First-principles data

Crystal & Space group & Method & Remark & Mean electron mass [m_e] \\
\hline
rhombohedral Rb$_{3}$K$_{3}$Te$_{2}$SSe$_{3}$ & R3 & DFT-PBEsol & - & 0.31 \\
Mg2CdP2 & P3m1 & WC & - & 0.24 \\
orthorhombic Zr$_{4}$N$_{4}$At$_{3}$Br & Fmm2 & rVV10 & - & 0.44 \\
Ba2AgSbO6 & I4/m & DFT-r2SCAN & - & 2.29 \\
monoclinic Li$_{4}$S$_{3}$OH$_{4}$ & Pm & DFT (LDA) & - & 0.80 \\
Cd2Zn3Se2Te3 & R3m & MGGAC & - & 0.18 \\
ZnGa2Se2 & R-3m & DFT-HSE06 & doubtful: it relaxed to a cell whose proportions differ from the given one's by over 8% & 0.17 \\
rhombohedral LiMgP & R$\bar{3}$m & DFT-PBEsol & - & 0.31 \\
monoclinic Mg$_{2}$HgO$_{3}$ & C2/c & MVS & - & 0.25 \\
tetragonal ordered ZnS$_{0.25}$Se$_{0.5}$Te$_{0.25}$ & P$\bar{4}$m2 & DFT-PBEsol & - & 0.10 \\
trigonal TiSi$_{3}$C$_{4}$ & P3m1 & GFN1-xTB (tight binding) & - & 1.77 \\
trigonal ordered Ba$_{0.5}$Sr$_{0.5}$AgP & P$\bar{3}$m1 & DFT-HSE06 & doubtful & 0.98 \\
SnPtS4 & P-3m1 & AK13 & - & 0.63 \\
monoclinic ScIn$_{2}$YN$_{4}$ & C2/m & DFT-r2SCAN & - & 0.22 \\
monoclinic GaAlSe$_{3}$ & Cc & DFT-r2SCAN & - & 0.24 \\
orthorhombic SrMg$_{2}$Zr$_{2}$O$_{7}$ & Imm2 & DFT-r2SCAN & - & 0.56 \\
orthorhombic Ba$_{2}$ScAsS$_{3}$O$_{3}$ & Fmm2 & DFT-PBEsol & doubtful & 0.35 \\
CdHg2SeTe2 & I-4m2 & DFT-HSE06 & - & 0.03 \\
cubic ZrPtPb & F$\bar{4}$3m & mTASK & - & 0.80 \\
orthorhombic MgCd$_{2}$SSe$_{2}$ & Immm & DFT-r2SCAN & doubtful & 0.24 \\
tetragonal ordered CsLiS$_{0.5}$Se$_{0.5}$ & P4mm & BLYP & - & 0.29 \\
monoclinic BeZnPbTe$_{3}$ & Cc & DFT-PBEsol & - & 0.35 \\
monoclinic WMo$_{2}$S$_{2}$Se$_{4}$ & Cm & TASK & doubtful & 0.74 \\
trigonal ordered PbS$_{0.25}$Se$_{0.25}$Te$_{0.5}$ & P3m1 & DFT-PBEsol & - & 0.25 \\
orthorhombic Be$_{2}$SnZn$_{2}$Se$_{5}$ & Imm2 & MGGAC & - & 0.52 \\
orthorhombic Cd$_{2}$InPN$_{4}$ & Pmn2$_{1}$ & DFT-PBEsol & doubtful: the gap is so narrow that the bands may be inverted & 0.18 \\
Ba2GaVO6 & Fm-3m & DFT-PBEsol & - & 1.56 \\
orthorhombic FrK$_{3}$Br$_{4}$ & Cmmm & DFT-r2SCAN & - & 0.38 \\
monoclinic ordered SrBr$_{0.75}$Cl$_{1.25}$ & Pm & r2SCAN+D3(BJ) & - & 0.40 \\
rhombohedral copper tantalum nitride & R$\bar{3}$m & DFT-r2SCAN & - & 0.34 \\
tetragonal BaGaAlSe$_{4}$ & P4/nbm & DFT-PBEsol & - & 0.31 \\
monoclinic AgCoSeS & Cm & DFT-r2SCAN & - & 0.39 \\